First-principles data

ScInSTe2, 2D sheet, two layers, turned 180°, S over a deeper Te by r2SCAN meta-GGA (remark: doubtful) -> electron affinity 4.7 eV